Computed values

Within ωB97M-V/C-PCM//B3LYP-D4, the aqueous cleavage of the Si-Si bond of Si(SiH3)(CH3)(OH)-SiH3 (a cluster model of silicon with carbon) by HF (3 further explicit waters, etchant at 1 mol/L, associative path) (remark: this method missed its lab check; the change with temperature is unreliable) is found to have a log10 of the pseudo-first-order Eyring rate constant per bond in s⁻¹ at 80 °C and 1 mol/L etchant of -2.7. Ag(C) in 4H-carborundum (on the 2b site with 4 Si neighbours at a mean 1.88 Å) was studied in G₀W₀@r²SCAN + r²SCAN relaxation energies (remark: less sure for a partly filled d or f shell; an unsure finite-size correction; the host's gap may be too narrow; not converged with the cell's size; not checked against measurements), where its (3+/2+) defect level above the top of the valence band equals 1.16 eV.